formula  space group  case  method  remark  result
V6RuPd  Pm-3  -  DFT (r2SCAN)  -  density of states within about 0.2 eV of the Fermi level 0.767 states/eV per atom
Cd₂HgZn₂Se₅  #160  lattice fixed to that of Mg₂HgZn₂Se₅  hybrid DFT (HSE06)  -  calculated smallest direct gap 1.210 eV
Ti₃ZrBi₂P₂  #164  ordering with P3m1 symmetry, 4% of pairs unlike  DFT (PBEsol)  doubtful: a label or description may not fit the structure that was computed  density of states within about 0.4 eV of the Fermi level 0.514 states/eV per atom; energy relative to the P3m1 order with 27% unlike pairs 2.873 meV/atom
CoAsS  #31  initialized as orthorhombic Pmn2_1  PET-OMat-S (machine-learned potential)  -  energy relative to the Pca21 structure 9.96 meV/atom
MnHfSb₂  #164  -  SCAN  doubtful: it includes the strain energy of another functional's geometry  formation energy -0.4 eV per atom
ZrCuSiP  #129  -  MS2  doubtful: it includes the strain energy of another functional's geometry  formation energy -0.7 eV per atom
Ba₂TaNbO₇  #38  lattice fixed to that of Sr₂TaNbO₇  hybrid DFT (HSE06)  -  calculated smallest direct gap 3.933 eV
CrCo2Te4  C2/m  -  DFT (r2SCAN)  doubtful: it includes the strain energy of another functional's geometry  formation energy -0.2 eV per atom
CeGaO₃  #221  -  DFT-LDA  -  net magnetic moment 0.2 μB per atom
NpIr₂Si₂  #129  +2.25% uniaxial strain parallel to [001]  r2SCAN+SOC  not the ground state  density of states within about 0.2 eV of the Fermi level 0.619 states/eV per atom; largest spin moment on one atom 3.317 μB; largest orbital moment on one atom, in size 2.280 μB
BaHfN₂O₈  #147  -  MACE-MPA-0 (machine-learned potential)  -  formation energy -1.5 eV per atom
PtPd₃Ni₂Si₃  #38  (001)-plane biaxial strain: +0.75%  DFT (PBEsol)  -  volume 13 Å³ per atom
Fe₂Al₃  #164  -  DFT (r2SCAN)  not the ground state  density of states within about 0.2 eV of the Fermi level 0.412 states/eV per atom; spin polarisation near the Fermi level -43.28 %; largest spin moment on one atom 2.337 μB
Al₂CuInO₅  #156  -  revTPSS  -  net magnetic moment 0.0 μB per atom
Zn6Hg2S6TeSe  Imm2  -  hybrid DFT (HSE06)  -  mean electron effective mass 0.15 electron masses
CrPtF₆  #2  lattice fixed to that of CuPtF₆  hybrid DFT (HSE06)  -  hole mass (harmonic mean over directions) 1.883 m_e; largest spin moment on one atom 2.510 μB
BaZrF₆  #225  (110)-plane biaxial strain: -0.75%  hybrid DFT (HSE06)  -  calculated band gap 9.2 eV
SrCuNi₂F₈  #65  -  MACE-MPA-0 (machine-learned potential)  -  lowest optical phonon at the zone centre (negative if imaginary) 56.06 cm⁻¹
TiP₂O₆F₂  #147  -  r2SCAN+D3(BJ)  -  volume 13 Å³ per atom
ScPd6Ge2  P-62m  -  r2SCAN-L  -  density of states within about 0.2 eV of the Fermi level 0.285 states/eV per atom
Pb₂MgZnS₄  #6  -  DFT (PBEsol)  -  calculated band gap 1.4 eV
Mo3Co2Ni  P-6m2  -  vdW-DF-cx  -  density of states within about 0.2 eV of the Fermi level 1.223 states/eV per atom
Au₂HgSnS₂Te₂  #42  -  PET-MAD-S 1.6 (machine-learned potential)  -  formation energy -0.1 eV per atom
MgIr2Ga2  P4/mbm  at 6 GPa  DFT (r2SCAN)  -  volume 15 Å³ per atom